Computed values

pristine β-Si3N4(0001), Al atom (bonded to 3 N of the surface) of reacted AlMe2Cl (split into Al (on N), 2 × CH3 (on Si) and Cl (on Si)), adsorbate coverage of 0.67 per nm² by HSE06 ΔSCF on r²SCAN+rVV10 geometries (remark: not checked against measurements; the surface is metastable, as it has a lower form; other products may be lower) -> Al 2p3/2 CLS (reference: Al bonded to 2 C and Cl in AlMe2Cl gas) -0.05 eV
p(2×2) asymmetric-dimer phase of clean Si0.5Ge0.5(100), Al atom (in C4H10Al; bonded to 2 C, and to Ge of the surface) of reacted AlEt3 (split into C4H10Al (on Ge) and C2H5 (on Si)), adsorbate coverage of 0.82 per nm² by HSE06 ΔSCF on r²SCAN+rVV10 geometries (remark: not checked against measurements; one random arrangement of the alloy; other products may be lower) -> ΔBE(Al 2p3/2) relative to Al bound to 3 C in TEAl vapor -0.91 eV
bare α-Al2O3(0001), surface Al atom (bonded to 3 O, and to C of the adsorbate; 0.5 Å above the adsorbate-free surface's top heavy atom; one of 2 alike) beside intact adsorbed MgCp2, coverage 0.73 per nm² by HSE06 ΔSCF on r²SCAN+rVV10 geometries (remark: its lab check passed, but had no case like this; partly dissociated, with a bond stretched by over 18%) -> Al 2p3/2 binding energy shift relative to the substrate peak -0.57 eV
bare NiAl(110) surface, surface Al atom (bonded to 6 Ni and 4 Al; level with the surface's top heavy atom; one of 8 alike) by PBEsol ΔSCF on r²SCAN+rVV10 geometries (remark: its lab check passed, but had no case like this) -> Al 2p3/2 binding energy shift relative to the substrate peak -0.10 eV
bare AlN(10-10) surface, surface Al atom (bonded to 3 N, and to C of the adsorbate; 0.2 Å above the adsorbate-free surface's top heavy atom) beside reacted SiMe3(NMe2) (split into C4H12NSi (on Al and N) and CH3 (on Al)), adsorbate coverage of 1.08 per nm² by HSE06 ΔSCF on r²SCAN+rVV10 geometries (remark: its lab check passed, but had no case like this; other products may be lower) -> Al 2p3/2 binding energy shift relative to the substrate peak 0.46 eV
Ir(111) slab with a p(2×2) array of O adatoms in threefold fcc positions (¼ monolayer), Al atom (in C4H10AlO; bonded to O and C, and to O and Ir of the surface) of reacted AlMe2(OiPr) (split into C4H10AlO (on Ir and O) and CH3 (on O)), adsorbate coverage of 0.98 per nm² by PBEsol ΔSCF on r²SCAN+rVV10 geometries (remark: not checked against measurements; other products may be lower) -> core-level Al 2p3/2 binding-energy shift (relative to Al bonded to O and 2 C in gaseous AlMe2(OiPr), after adding the adsorbate-free surface's work function) -1.19 eV
(2×1)-reconstructed Si(100) surface with one Si–OH and one Si–H per dimer, all Si–OH on the same side of the row, Al atom (bonded to 2 C and Cl, and to O of the surface) of intact adsorbed AlMe2Cl, adsorbate coverage of 0.85 per nm² by PBEsol ΔSCF on r²SCAN+rVV10 geometries (remark: not checked against measurements) -> Al 2p3/2 CLS (reference: Al bonded to 2 C and Cl in AlMe2Cl gas) -2.66 eV
bare RuAl(110) surface, Al atom (in AlCl2; bonded to 2 Cl, and to 2 Ru of the surface) of reacted AlCl3 (split into AlCl2 (on Ru) and Cl (on Al and Ru)), adsorbate coverage of 1.00 per nm² by r²SCAN ΔSCF on r²SCAN+rVV10 geometries (remark: not checked against measurements; other products may be lower) -> work-function-corrected Al 2p3/2 binding energy shift vs. Al with 3 bonded Cl neighbours in AlCl3 vapour (Φ of the adsorbate-free surface added) -4.55 eV, initial-state Al 2p3/2 CLS vs Al bonded to 3 Cl in AlCl3(g), after adding Φ of the adsorbate-free surface -1.45 eV, final-state (FS) term of the Al 2p3/2 CLS (ref. Al bound to 3 Cl in AlCl3 gas, adsorbate-free surface WF added) -3.10 eV
clean Ta(110) surface, Al atom (bonded to 4 Ta of the surface) of reacted AlCl3 (split into Al (on Ta) and 3 × Cl (on Ta)), adsorbate coverage of 0.81 per nm² by PBEsol ΔSCF on r²SCAN+rVV10 geometries (remark: not checked against measurements; other products may be lower) -> work-function-corrected Al 2p3/2 binding energy shift vs. Al with 3 bonded Cl neighbours in AlCl3 vapour (Φ of the adsorbate-free surface added) -5.60 eV
bare monoclinic HfO2(-111), Al atom (bonded to 3 C, and to O of the surface) of intact adsorbed AlEt3, coverage 0.76 per nm² by PBEsol ΔSCF on r²SCAN+rVV10 geometries (remark: not checked against measurements) -> ΔBE(Al 2p3/2) relative to Al bound to 3 C in TEAl vapor -1.57 eV
clean Cu(111) surface, Al atom (bonded to 3 C, and to 3 Cu of the surface) of intact adsorbed AlMe3, adsorbate coverage of 1.14 per nm² by r²SCAN ΔSCF on r²SCAN+rVV10 geometries (remark: not checked against measurements) -> core-level Al 2p3/2 binding-energy shift (relative to Al bonded to 3 C in gaseous AlMe3, after adding the adsorbate-free surface's work function) -2.21 eV, initial-state part of the Al 2p3/2 shift (relative to Al bonded to 3 C in gaseous AlMe3, after adding the adsorbate-free surface's work function) 0.72 eV, final-state (screening) part of the Al 2p3/2 shift (relative to Al bonded to 3 C in gaseous AlMe3, after adding the adsorbate-free surface's work function) -2.93 eV
bare CoSi2(111) slab whose topmost trilayer is Si–Co–Si, Al atom (in C4H10AlO; bonded to O and C, and to Co of the surface) of reacted AlMe2(OiPr) (split into C4H10AlO (on Co and Si) and CH3 (on Si)), adsorbate coverage of 0.91 per nm² by r²SCAN ΔSCF on r²SCAN+rVV10 geometries (remark: not checked against measurements; other products may be lower) -> core-level Al 2p3/2 binding-energy shift (relative to Al bonded to O and 2 C in gaseous AlMe2(OiPr), after adding the adsorbate-free surface's work function) -0.88 eV, initial-state part of the Al 2p3/2 shift (relative to Al bonded to O and 2 C in gaseous AlMe2(OiPr), after adding the adsorbate-free surface's work function) 2.14 eV, final-state (screening) part of the Al 2p3/2 shift (relative to Al bonded to O and 2 C in gaseous AlMe2(OiPr), after adding the adsorbate-free surface's work function) -3.02 eV
gaseous tris(tert-butyl)aluminium (Al(tBu)3), Al atom (bonded to 3 C), isolated gas-phase molecule by RPBE ΔSCF on r²SCAN+rVV10 geometries (remark: its lab check passed, but lacked some of these elements) -> Al 2p3/2 BE shift from Al with 3 bonded Cl neighbors in AlCl3 vapor -3.74 eV
bare Mo(110), Al atom (bonded to O and 2 C, and to 2 Mo of the surface) of intact adsorbed AlMe2(OiPr), coverage 0.89 per nm² by PBEsol ΔSCF on r²SCAN+rVV10 geometries (remark: not checked against measurements; at best metastable, as a reacted form is lower) -> core-level Al 2p3/2 binding-energy shift (relative to Al bonded to O and 2 C in gaseous AlMe2(OiPr), after adding the adsorbate-free surface's work function) -1.92 eV
clean Rh(111) surface, Al atom (in C2H6Al; bonded to 2 C, and to 3 Rh of the surface) of reacted AlHMe2 (split into C2H6Al (on Rh) and H (on Rh)), adsorbate coverage of 1.01 per nm² by r²SCAN ΔSCF on r²SCAN+rVV10 geometries (remark: not checked against measurements; other products may be lower) -> core-level Al 2p3/2 binding-energy shift (relative to Al bonded to H and 2 C in gaseous AlHMe2, after adding the adsorbate-free surface's work function) -2.27 eV, initial-state part of the Al 2p3/2 shift (relative to Al bonded to H and 2 C in gaseous AlHMe2, after adding the adsorbate-free surface's work function) 1.12 eV, final-state (screening) part of the Al 2p3/2 shift (relative to Al bonded to H and 2 C in gaseous AlHMe2, after adding the adsorbate-free surface's work function) -3.39 eV